First-principles data

* LaGe₃ (lanthanum germanide) in R-3m, no. 166, neutral V_Ge defect (12-fold site), 48-atom supercell: DFT-PBEsol average outward displacement of the defect's nearest neighbors -0.010 Å, max. displacement of host atoms 0.082 Å
* Sc4Cu2GaAl in R-3m, neutral Al vacancy, 32-atom cell: DFT-r2SCAN average outward displacement of the defect's nearest neighbors 0.005 Å, max. displacement of host atoms 0.168 Å